Simulation summary

MS0 gives K₄TlInCl₆ (No. 12) (remark: doubtful) a hole mass (harmonic mean over directions) of 1.175 m_e.
PET-MAD-S 1.6 (machine-learned potential) predicts that ZrTa₂NbN₄ (No. 99) has an elastic constant C44 of 30.42 GPa, a Poisson's ratio (Hill average) of 0.352, a longitudinal speed of sound in a polycrystal of 5.772 km/s, a transverse speed of sound in a polycrystal of 2.755 km/s and an elastic Debye temperature of 414.4 K.
HSEsol predicts that Zr2GaN (R-3m) has a volume of 16 Å³ per atom.
rSCAN gives neutral hydrogen at an interstitial site in HfZrO₂Se₂ (No. 25) (relative to the pure elements, supercell of 24 atoms) (remark: doubtful: it includes the strain energy of another functional's geometry) a formation energy of 0.0 eV.
rMS-RPBEl gives BaMg₂AuSi (No. 107) a density of states within about 0.4 eV of the Fermi level of 0.407 states/eV per atom.
r²SCAN+D3(BJ) predicts that the (101) surface of TaNb9 (P4/mmm) (9.6 Å film) has a surface energy of 3.0 J/m².
HSE06 predicts that the (100) face of TaPd₃ (No. 11) (9.5 Å thick film) (remark: doubtful: it includes the strain energy of another functional's geometry) has a surface energy of 1.9 J/m².
MACE-MPA-0 (machine-learned potential) predicts that Ni3Si (Pm-3m) has a bulk modulus of 210 GPa.
LDA+U predicts that americium trichloride (No. 176) has a largest spin moment on one atom of 5.764 μB.
r²SCAN+SOC predicts that substitutional gold on the tin site in Ti₂Sn (No. 194) (1 of 12 replaced) (remark: doubtful) has a substitution energy of 0.3 eV.
HSE06 gives a neutral In vacancy (6-fold site) in In3Ga3S8 (Imm2) (28-atom cell, from the pure elements) (remark: doubtful: it includes the strain energy of another functional's geometry) a formation energy of -0.3 eV.
LDA gives MnAgZn (No. 129) a density of states within about 0.4 eV of the Fermi level of 0.607 states/eV per atom.
PBEsol predicts that the (100) surface of FrNa2AsS4 (I-42m) (3.6 Å film) has an electron affinity of 3.3 eV.
vdW-DF-C09 predicts that V₂Cr₂GaSe₈ (No. 44) has a density of states within about 0.4 eV of the Fermi level of 0.351 states/eV per atom, a spin polarisation near the Fermi level of 80.79 % and a largest spin moment on one atom of 2.873 μB.
Experiment gives Hf2Si (I4/mcm) a formation enthalpy of -190 kJ/mol (298 K). HSE06 gives Hf2Si (P-62m) a formation energy of -0.7 eV per atom.
r²SCAN gives the (100) surface of SnGeO4 (Pmmm) (7.6 Å film) a surface energy of 2.0 J/m².